DFT results

compound; space group; functional; remark; maximum zone-center phonon frequency (no LO-TO splitting) [1/cm]
V₄MoO₁₃; P1, triclinic; DFT (r2SCAN); without LO-TO splitting; 1074
Li₄TaAs₃; Ibca, orthorhombic; DFT (r2SCAN); without LO-TO splitting; 411
Ba2BiBrCl6; Immm; r²SCAN+rVV10; without LO-TO splitting; 248
α-BaCr₂O₇; -; DFT (r2SCAN); without LO-TO splitting; 1048
NaScTi₂O₆; P2₁/m, monoclinic; hybrid DFT (HSE06); without LO-TO splitting; 833
LuPaO₄; R3̄m, rhombohedral; DFT (r2SCAN); without LO-TO splitting; 625
TaOCl3; P42/mnm; DFT (r2SCAN); without LO-TO splitting; 458
RbNa₂Au₃P₂; R3̄m, rhombohedral; r²SCAN+rVV10; without LO-TO splitting; 357
ScBrF₂; P4/mmm, tetragonal; DFT (r2SCAN); without LO-TO splitting; 454
Tb₃CuGeO₇; P6₃, hexagonal; DFT (r2SCAN); without LO-TO splitting; 782
Ag3Ir(CN)6; P-31m; DFT (r2SCAN); without LO-TO splitting; 2281
Cs₂NaGaSb₂; Ibam, orthorhombic; r²SCAN+rVV10; without LO-TO splitting; 191
LiTlCaO₃; C2/m, monoclinic; DFT (r2SCAN); without LO-TO splitting; 489
SrPb(TeO3)2; Pm; DFT (r2SCAN); without LO-TO splitting; 741
NdV₂O₆(IO₃); Pbcm, orthorhombic; DFT (r2SCAN); without LO-TO splitting; 1025
NbO₂(CNO); C2, monoclinic; r²SCAN+rVV10; without LO-TO splitting; 2278
LiYRuH₆; F4̄3m, cubic; DFT (r2SCAN); without LO-TO splitting; 1924
Li₃BiBr₆; R3, rhombohedral; DFT (r2SCAN); without LO-TO splitting; 249
Nd2TiO5; Pnma; DFT (r2SCAN); without LO-TO splitting; 846
Rb₂TiOCl₄; P4mm, tetragonal; r²SCAN+rVV10; without LO-TO splitting; 783
SrCaZr₂O₆; P4₂mc, tetragonal; DFT (PBEsol); without LO-TO splitting; 770
Rb2KTlF6; Fm-3m; DFT (r2SCAN); without LO-TO splitting; 496
NaNbBr₃Cl₅; P1, triclinic; r²SCAN+rVV10; without LO-TO splitting; 354
Rb₂Te₂; Pbam, orthorhombic; r²SCAN+rVV10; without LO-TO splitting; 165